Simulation summary

Task: estimate the r2SCAN+D3(BJ) result for CaTaNO2 (#140).
Answer: average volume per atom 12.0 Å³ per atom